DFT results

[B3LYP-D4/C-PCM with no outer waters] aqueous [Ca(NH2OH)(OH)(H2O)6]⁺, dodecahedral, singlet, ligand bound by 1 amine N, protonated at O on N; ligand, in any protonation state: hydroxylamine: length of the bond between Ca and the amine N of the ligand = 2.650 Å, length of the Ca–O(H) bond = 2.330 Å, shortest Ca–O(water) distance = 2.462 Å, longest Ca–OH2 bond length = 2.582 Å